Calculated properties

Q: What does HISS give for Bi replacing Al in rhombohedral lanthanum aluminum oxide (net magnetization 1 μB (q = +1), 0 μB (q = 0)) (remark: one charge is never the lowest (negative U); such values missed their lab check)?
A: The vertical luminescence energy for conduction-band electron capture, initial defect charge +1 is 1.40 eV, the vertical absorption energy for exciting an electron from the defect at charge 0 to the conduction band is 4.11 eV, the vertical emission energy for recombination of a valence band hole with the defect in charge state 0 is 2.05 eV and the Franck-Condon photoionization energy for hole release from charge +1 is 4.76 eV.

Q: What does DD-r2SCAN give for a Pd_Ga center in cubic GaP (spin-polarized, total moment 2 μB at charge state +1 and 3 μB at charge state 0) (remark: the spin is unsure; such values missed their lab check)?
A: The vertical luminescence energy for conduction-band electron capture, initial defect charge +1 is 2.05 eV, the vertical absorption energy for exciting an electron from the defect at charge 0 to the conduction band is 2.24 eV, the vertical emission energy for recombination of a valence band hole with the defect in charge state 0 is 0.11 eV and the Franck-Condon photoionization energy for hole release from charge +1 is 0.30 eV.

Q: What does HISS give for the (Al_Si + C_Si) complex in alpha-quartz SiO2 (P3_221) (spin-polarized, total moment 2 μB at charge state +1 and 1 μB at charge state 0) (remark: such values missed their lab check)?
A: The vertical luminescence energy for conduction-band electron capture, initial defect charge +1 is 6.16 eV and the Franck-Condon photoionization energy for hole release from charge +1 is 2.81 eV.

Task: estimate the DD-r2SCAN result for Ag on Zr's site in monoclinic ZrO2 (P21/c) (net spin 0 μB at charge +1 and 1 μB at charge 0) (remark: the same atoms are lower as another defect; the spin is unsure; one charge is never the lowest (negative U); such values missed their lab check).
Answer: vertical luminescence energy for conduction-band electron capture, initial defect charge +1 2.71 eV

Task: estimate the hybrid DFT (HSE06) result for a vacancy of O next to a vacancy of O in HfZrO4 (Pc) (on the O site with 2 Hf + 2 Zr neighbours at a mean 2.19 Å and the O site with 2 Hf + 2 Zr neighbours at a mean 2.19 Å, net spin 1 μB at charge +1 and 0 μB at charge 0, in a metastable form at charge +1) (remark: the host also self-traps holes; such energies were too low in their lab check).
Answer: vertical emission energy for recombination of a valence band hole with the defect in charge state 0 3.12 eV and Franck-Condon photoionization energy for hole release from charge +1 4.68 eV

Task: estimate the HISS result for a Mg_B center in c-BN (spin-polarized, total moment 1 μB at charge state 0 and 0 μB at charge state -1) (remark: such values missed their lab check).
Answer: vertical luminescence energy for conduction-band electron capture, initial defect charge 0 5.15 eV and Franck-Condon photoionization energy for hole release from charge 0 1.51 eV

Q: What does DFT (r2SCAN) give for the (B_Si + V_N) complex in β-Si3N4 (N site, CN = 3 (Si), d_avg = 1.73 Å, M = 0 μB (q = 0), 1 μB (q = -1)) (remark: one charge is never the lowest (negative U); such energies were too low in their lab check)?
A: The vertical luminescence energy for conduction-band electron capture, initial defect charge 0 is 0.08 eV, the vertical absorption energy for exciting an electron from the defect at charge -1 to the conduction band is 1.65 eV, the vertical emission energy for recombination of a valence band hole with the defect in charge state -1 is 3.34 eV and the Franck-Condon photoionization energy for hole release from charge 0 is 4.91 eV.

Q: What does DD-r2SCAN give for an Al_N center in w-AlN (spin-polarized, total moment 3 μB at charge state +1 and 2 μB at charge state 0) (remark: such values missed their lab check)?
A: The vertical luminescence energy for conduction-band electron capture, initial defect charge +1 is 1.80 eV, the vertical absorption energy for exciting an electron from the defect at charge 0 to the conduction band is 3.43 eV, the vertical emission energy for recombination of a valence band hole with the defect in charge state 0 is 3.22 eV and the Franck-Condon photoionization energy for hole release from charge +1 is 4.85 eV.